Cu6Zn8Ga in R-3, #148
functional: r2SCAN
Cu 3d projected DOS at the Fermi level (states/eV per Cu atom): 0.073
Zn 3d projected DOS at the Fermi level (states/eV per Zn atom): 0.008
Ga 4s projected DOS at the Fermi level (states/eV per Ga atom): 0.065
Ga 4p projected DOS at the Fermi level (states/eV per Ga atom): 0.52

CsZn2UCl8 in R-3, #148
functional: r²SCAN+U
E(VB) − E(VB−1) in the spin channel of the valence-band maximum: 0.00 eV
separation of the valence-band edges of the two spin channels: 2.02 eV

LaPdPtIn in P63mc, #186
functional: r2SCAN
Fermi-level density of states g(EF) in the presence of SOC: 0.49 per eV per atom

YScIrCu in F-43m
functional: r2SCAN
elastic stiffness C11: 165 GPa
elastic stiffness C12: 95.2 GPa
elastic stiffness C44: 39.9 GPa

SrCu3Zn in Imma, #74
functional: r2SCAN
density of states at the Fermi energy: 0.45 per eV per atom

rhombohedral perovskite BaCeO3
functional: r2SCAN
D_calc: 6.30 g/cc
expt.: BaCeO3 (tetragonal): density = 6.363 g/cm³

HfSnCl6 in P-31c, #163
functional: r²SCAN+rVV10
VB1–VB2 splitting: 0.00 eV

MgIn8 in I4/mmm, #139
functional: r2SCAN
volume per atom: 25 Å^3/atom

Ca3Ni6Sb5 in Pmmn, #59
functional: r2SCAN
ρλ along the worst axis: 42.6 ×10⁻¹⁶ Ω m²

Hf3SnCN in P-3m1, #164
functional: r2SCAN
interband ε2 at 0.5 eV: 49
interband ε2 at 0.75 eV: 50
interband ε2 at 1 eV: 39
interband ε2 at 1.25 eV: 31
interband ε2 at 1.5 eV: 25
interband ε2 at 2 eV: 24

La5RuSn3 in P63/mcm, #193
functional: r2SCAN
real dielectric function ε1(633 nm): 3.5
imaginary permittivity ε″ at 633 nm: 18

Fe2(TeO3)Cl2 in P21/m, #11
functional: r²SCAN+U+rVV10
Weiss constant θ: -75 K